Simulation summary

formula & symmetry & case & method & vacuum work function [eV] \\
\hline
K₃Pd₂O₄(110) surface & Cmcm & - & r2SCAN & 2.8 \\
monoclinic UFeGe(11-2) surface & - & - & r2SCAN & 3.8 \\
Sc2Fe3Al & P63/mmc & (11-20) surface & r2SCAN & 3.8 \\
ZrRhCu₂(012) surface & Pmmn & - & r2SCAN+rVV10 & 4.5 \\
MnPt2 & I41/amd & (114) surface & r2SCAN & 4.9 \\
Sc4Zn & C2/m & (111) surface & PBEsol & 3.6 \\
YCrB₄(041) surface & Pbam & - & PBEsol & 4.0 \\
Zr₂NiP(111) surface & P2₁/m & no spin & r2SCAN & 3.8 \\
Zr₃Ge₂(111) surface & P4/mbm & - & r2SCAN & 4.1 \\
Zr₄C₃N(01-18) surface & R-3m & - & r2SCAN & 3.3 \\
Fe₅SiB₂(102) surface & I4/mcm & - & r2SCAN & 4.7 \\
CrSi2-type HfSn₂(10-11) surface & - & - & r2SCAN & 4.3 \\
Ti₃NbAl₂(10-13) surface & P-3m1 & - & r2SCAN+rVV10 & 4.1 \\
Hf2CuAl3 & R-3m & (01-15) surface & r2SCAN+rVV10 & 4.1 \\
Zr₃CdO(111) surface & Pm-3m & - & r2SCAN & 4.2 \\
Ca₃Zn(021) surface & Cmcm & - & r2SCAN & 2.7 \\
Zr3Rh & I-42m & (110) surface & r2SCAN & 3.6 \\
Li₅Mg₂Ag₅(010) surface & C2/m & - & r2SCAN & 3.4 \\
LuNi₅(11-20) surface & P6/mmm & - & r2SCAN & 4.2 \\
Tm4ZrN5 & C2/m & (101) surface & r2SCAN & 1.9 \\
Gd2Os3Al & P63/mmc & (0001) surface & r2SCAN & 3.0 \\
Mo₅Ge₃(100) surface & I4/mcm & - & PBEsol & 4.1 \\
B2 MgPd(221) surface & - & - & r2SCAN & 4.0 \\
Y4As3 & R-3m & (01-15) surface & r2SCAN & 3.2 \\
KNd₂S₃(0001) surface & P6₃/mmc & - & r2SCAN & 1.5 \\
NaPd₂AuSi₂(101) surface & Imma & - & r2SCAN & 4.5 \\
Nd₂Rh₄Sn₃(110) surface & Cmce & - & r2SCAN & 3.9 \\
MoAl₅(11-26) surface & R-3c & - & r2SCAN & 4.3 \\
La₂Pd₂Al(201) surface & C2/c & - & r2SCAN & 2.9 \\
Y₂Ir₃Si(0001) surface & R-3m & - & r2SCAN & 2.7 \\
Sc2Ir6B & Fm-3m & (110) surface & PBEsol & 4.6 \\
LaAg₄Ga₂(010) surface & Cmmm & - & PBEsol & 4.0 \\